First-principles data

At the r²SCAN level, Mg2ZnGa in P4/mmm shows an absorption of a small sphere in water (400 to 700 nm) of 10 μm²/μm³ and an absorption of a small sphere in water (700 to 1350 nm) of 0.84 μm²/μm³. At the r²SCAN level, Y2Pd3AgAl4 in P-4m2 shows an absorption of a small sphere in water (400 to 700 nm) of 34 μm²/μm³ and an absorption of a small sphere in water (700 to 1350 nm) of 4.1 μm²/μm³. At the r²SCAN level, La2Cu15Ag2 in R-3m shows an absorption of a small sphere in water (400 to 700 nm) of 21 μm²/μm³ and an absorption of a small sphere in water (700 to 1350 nm) of 3.0 μm²/μm³. At the r²SCAN level, Cu15Zn4Si in P4/mmm shows an absorption of a small sphere in water (400 to 700 nm) of 27 μm²/μm³ and an absorption of a small sphere in water (700 to 1350 nm) of 1.1 μm²/μm³. At the r²SCAN level, HfNi4Al8 in I4/mmm shows an absorption of a small sphere in water (400 to 700 nm) of 16 μm²/μm³ and an absorption of a small sphere in water (700 to 1350 nm) of 5.3 μm²/μm³. According to r²SCAN, NpAl2 in Fd-3m has an absorption of a small sphere in water (400 to 700 nm) of 13 μm²/μm³ and an absorption of a small sphere in water (700 to 1350 nm) of 3.6 μm²/μm³. According to r²SCAN, Sc3Nb2C4 in C2/m has an absorption of a small sphere in water (400 to 700 nm) of 15 μm²/μm³ and an absorption of a small sphere in water (700 to 1350 nm) of 6.6 μm²/μm³. According to r²SCAN, LaSc4Pd5 in P4/mmm has an absorption of a small sphere in water (400 to 700 nm) of 29 μm²/μm³ and an absorption of a small sphere in water (700 to 1350 nm) of 6.1 μm²/μm³.